According to transition-state theory on rev-vdW-DF2//r2SCAN+rVV10, AlCl3 adsorbed on a full inhibitor layer of butanethiol (bound by BuSH → C4H9S* + ½ H2; 5.7 per nm²), less one molecule per cell, on bare Ru(0001) surface (supercell area of 1.57 nm²) (remark: not checked against measurements; with estimated vibrations) has a Arrhenius activation energy of molecular desorption (250 °C) of 1.96 eV, a log10 of the rate constant of molecular desorption in s⁻¹ (150 °C) of -6.3, a log10 of the rate constant of molecular desorption in s⁻¹ (250 °C) of -1.9 and a log10 of the rate constant of molecular desorption in s⁻¹ (350 °C) of 1.2.

At the transition-state theory on HSE06-D3(BJ)//r2SCAN+rVV10 level, tricarbonyl(1,3-cyclohexadiene)ruthenium adsorbed on amorphous Ta2O5 surface with an OH density of 4.7 nm⁻² (supercell area of 1.27 nm²) (remark: not checked against measurements; one patch of a glass that a learned potential made; the slab has a lower form) shows a Arrhenius activation energy of molecular desorption (250 °C) of 1.18 eV, a log10 of the rate constant of molecular desorption in s⁻¹ (150 °C) of 4.2, a log10 of the rate constant of molecular desorption in s⁻¹ (250 °C) of 6.9, a log10 of the rate constant of molecular desorption in s⁻¹ (350 °C) of 8.7 and a log10 of the rate constant of molecular desorption in s⁻¹ (450 °C) of 10.0.

According to transition-state theory on ωB97M-V//r2SCAN+rVV10, bis(ethylcyclopentadienyl)ruthenium adsorbed on a full inhibitor layer of trimethoxy(propyl)silane (bound by Si(nPr)(OMe)3 + H* → SiC5H13O2* + CH4O; 2.3 per nm²), less one molecule per cell, on hydroxylated (-111) surface of monoclinic ZrO2, with 4.5 bridging OH groups per nm² (supercell area of 1.33 nm²) (remark: not checked against measurements; with estimated vibrations) has a Arrhenius activation energy of molecular desorption (250 °C) of 1.28 eV, a log10 of the rate constant of molecular desorption in s⁻¹ (150 °C) of 3.0, a log10 of the rate constant of molecular desorption in s⁻¹ (250 °C) of 5.9 and a log10 of the rate constant of molecular desorption in s⁻¹ (350 °C) of 7.9.

According to transition-state theory on HSE06-D3(BJ)//r2SCAN+rVV10, HfCl4 adsorbed on β-Si3N4(0001) surface terminated with 6.0 OH nm⁻² and 6.0 NH nm⁻² (supercell area of 1.50 nm²) (remark: not checked against measurements; includes a surface proton's move; the slab has a lower form) has a Arrhenius activation energy of molecular desorption (250 °C) of 1.54 eV, a log10 of the rate constant of molecular desorption in s⁻¹ (150 °C) of -1.1, a log10 of the rate constant of molecular desorption in s⁻¹ (250 °C) of 2.4, a log10 of the rate constant of molecular desorption in s⁻¹ (350 °C) of 4.8 and a log10 of the rate constant of molecular desorption in s⁻¹ (450 °C) of 6.5.

At the transition-state theory on HSE06-D3(BJ)//r2SCAN+rVV10 level, MoO2Cl2 adsorbed on a full inhibitor layer of HCOOH (bound by HCOOH + OH* → CHO2* + H2O; 4.5 per nm²), less one molecule per cell, on amorphous Al2O3 surface with an OH density of 7.2 nm⁻² (supercell area of 1.11 nm²) (remark: not checked against measurements; one patch of a glass that a learned potential made; the slab has a lower form; with estimated vibrations) shows a Arrhenius activation energy of molecular desorption (400 °C) of 0.81 eV, a log10 of the rate constant of molecular desorption in s⁻¹ (250 °C) of 9.5, a log10 of the rate constant of molecular desorption in s⁻¹ (400 °C) of 11.2 and a log10 of the rate constant of molecular desorption in s⁻¹ (550 °C) of 12.3.

According to transition-state theory on r2SCAN+rVV10, MoCl5 adsorbed on a full inhibitor layer of acetylacetone (enol) (bound by Hacac + OH* → C5H7O2* + H2O; 2.0 per nm²), less one molecule per cell, on amorphous TiO2 with 4.1 OH per nm² (1.46 nm² cell) (remark: not checked against measurements; one patch of a glass that a learned potential made; with estimated vibrations) has a Arrhenius activation energy of molecular desorption (400 °C) of 1.14 eV, a log10 of the prefactor of molecular desorption in s⁻¹ (400 °C) of 17.2, a log10 of the rate constant of molecular desorption in s⁻¹ (250 °C) of 6.2, a log10 of the rate constant of molecular desorption in s⁻¹ (400 °C) of 8.6 and a log10 of the rate constant of molecular desorption in s⁻¹ (550 °C) of 10.2.

According to transition-state theory on rev-vdW-DF2//r2SCAN+rVV10, MoCl5 adsorbed on a full inhibitor layer of phenol (bound by phenol → C6H5O* + ½ H2; 2.6 per nm²), less one molecule per cell, on bare Mo(110) surface (supercell area of 1.54 nm²) (remark: not checked against measurements; with estimated vibrations) has a Arrhenius activation energy of molecular desorption (400 °C) of 5.60 eV, a log10 of the rate constant of molecular desorption in s⁻¹ (250 °C) of -36.0, a log10 of the rate constant of molecular desorption in s⁻¹ (400 °C) of -23.9 and a log10 of the rate constant of molecular desorption in s⁻¹ (550 °C) of -16.3.

According to transition-state theory on rev-vdW-DF2//r2SCAN+rVV10, HfCl4 adsorbed on a full inhibitor layer of bis(dimethylamino)dimethylsilane (bound by SiMe2(NMe2)2 → SiC4H12N* + C2H6N*; 1.3 per nm²), less one molecule per cell, on bare C54-TiSi2(001) (1.57 nm² cell) (remark: not checked against measurements; its electronic state is in doubt; the slab has a lower form; with estimated vibrations) has a Arrhenius activation energy of molecular desorption (250 °C) of 3.50 eV, a log10 of the rate constant of molecular desorption in s⁻¹ (150 °C) of -24.1, a log10 of the rate constant of molecular desorption in s⁻¹ (250 °C) of -16.1 and a log10 of the rate constant of molecular desorption in s⁻¹ (350 °C) of -10.7.

According to transition-state theory on optB88-vdW//r2SCAN+rVV10, RuO4 adsorbed on a full inhibitor layer of aniline (bound by aniline → C6H6N* + ½ H2; 5.4 per nm²) on bare Cu(111) (1.48 nm² cell) (remark: not checked against measurements; with estimated vibrations) has a Arrhenius activation energy of molecular desorption (250 °C) of 0.54 eV, a log10 of the rate constant of molecular desorption in s⁻¹ (150 °C) of 8.9, a log10 of the rate constant of molecular desorption in s⁻¹ (250 °C) of 10.2 and a log10 of the rate constant of molecular desorption in s⁻¹ (350 °C) of 11.0.

According to transition-state theory on optB88-vdW//r2SCAN+rVV10, MoOF4 adsorbed on TiN (100), bare (supercell area of 1.16 nm²) (remark: not checked against measurements) has a Arrhenius activation energy of molecular desorption (250 °C) of 4.39 eV, a log10 of the rate constant of molecular desorption in s⁻¹ (150 °C) of -34.3, a log10 of the rate constant of molecular desorption in s⁻¹ (250 °C) of -24.3, a log10 of the rate constant of molecular desorption in s⁻¹ (350 °C) of -17.5 and a log10 of the rate constant of molecular desorption in s⁻¹ (450 °C) of -12.7.

According to transition-state theory on optB88-vdW//r2SCAN+rVV10, HfCl4 adsorbed on a full inhibitor layer of HCOOH (bound by HCOOH + OH* → CHO2* + H2O; 6.7 per nm²), less one molecule per cell, on amorphous HfO2 surface with an OH density of 6.7 nm⁻² (supercell area of 1.19 nm²) (remark: not checked against measurements; one patch of a glass that a learned potential made; with estimated vibrations) has a Arrhenius activation energy of molecular desorption (250 °C) of 1.26 eV, a log10 of the rate constant of molecular desorption in s⁻¹ (150 °C) of 3.2, a log10 of the rate constant of molecular desorption in s⁻¹ (250 °C) of 6.1 and a log10 of the rate constant of molecular desorption in s⁻¹ (350 °C) of 8.0.

At the transition-state theory on r2SCAN+rVV10 level, tricarbonyl(trimethylenemethane)ruthenium adsorbed on methylated amorphous SiO2 (a model of SiOCH), with 2.8 Si-CH3 and 1.4 OH per nm² (1.45 nm² cell) (remark: not checked against measurements; one patch of a glass that a learned potential made; the slab may have a lower form) shows a Arrhenius activation energy of molecular desorption (250 °C) of 0.50 eV, a log10 of the prefactor of molecular desorption in s⁻¹ (250 °C) of 17.4, a log10 of the rate constant of molecular desorption in s⁻¹ (150 °C) of 11.4 and a log10 of the rate constant of molecular desorption in s⁻¹ (250 °C) of 12.6.

At the transition-state theory on HSE06-D3(BJ)//r2SCAN+rVV10 level, bis(ethylcyclopentadienyl)ruthenium adsorbed on a full inhibitor layer of trimethoxy(propyl)silane (bound by Si(nPr)(OMe)3 + H* → SiC5H13O2* + CH4O; 2.0 per nm²), less one molecule per cell, on amorphous WO3 with an OH density of 4.1 nm⁻², as a model of native W oxide (supercell area of 1.46 nm²) (remark: not checked against measurements; one patch of a glass that a learned potential made; with estimated vibrations) shows a Arrhenius activation energy of molecular desorption (250 °C) of 1.06 eV, a log10 of the rate constant of molecular desorption in s⁻¹ (150 °C) of 5.6, a log10 of the rate constant of molecular desorption in s⁻¹ (250 °C) of 8.1 and a log10 of the rate constant of molecular desorption in s⁻¹ (350 °C) of 9.7.

According to transition-state theory on optB88-vdW//r2SCAN+rVV10, (cyclopentadienyl)tris(dimethylamido)hafnium adsorbed on a full inhibitor layer of HCOOH (bound by HCOOH → CHO2* + ½ H2; 7.4 per nm²), less one molecule per cell, on bare W(110) surface (supercell area of 1.48 nm²) (remark: not checked against measurements; with estimated vibrations) has a Arrhenius activation energy of molecular desorption (250 °C) of 1.06 eV, a log10 of the rate constant of molecular desorption in s⁻¹ (150 °C) of 6.4, a log10 of the rate constant of molecular desorption in s⁻¹ (250 °C) of 8.9 and a log10 of the rate constant of molecular desorption in s⁻¹ (350 °C) of 10.5.

At the transition-state theory on HSE06-D3(BJ)//r2SCAN+rVV10 level, tetrakis(dimethylamido)hafnium adsorbed on a full inhibitor layer of bis(dimethylamino)dimethylsilane (bound by SiMe2(NMe2)2 + H* → SiC4H12N* + C2H7N; 1.4 per nm²), less one molecule per cell, on Cu2O(100) with 5.6 bridging OH per 100 Å² (model for the native oxide on copper) (supercell area of 1.43 nm²) (remark: not checked against measurements; with estimated vibrations) shows a Arrhenius activation energy of molecular desorption (250 °C) of 1.53 eV, a log10 of the rate constant of molecular desorption in s⁻¹ (150 °C) of 4.1, a log10 of the rate constant of molecular desorption in s⁻¹ (250 °C) of 7.6 and a log10 of the rate constant of molecular desorption in s⁻¹ (350 °C) of 9.9.

According to transition-state theory on rev-vdW-DF2//r2SCAN+rVV10, HfCl4 adsorbed on a full inhibitor layer of trimethoxy(propyl)silane (bound by Si(nPr)(OMe)3 → SiC6H15O3* + ½ H2; 1.8 per nm²), less one molecule per cell, on bare Pt(111) surface (supercell area of 1.67 nm²) (remark: not checked against measurements; with estimated vibrations) has a Arrhenius activation energy of molecular desorption (250 °C) of 2.06 eV, a log10 of the rate constant of molecular desorption in s⁻¹ (150 °C) of -7.4, a log10 of the rate constant of molecular desorption in s⁻¹ (250 °C) of -2.7 and a log10 of the rate constant of molecular desorption in s⁻¹ (350 °C) of 0.5.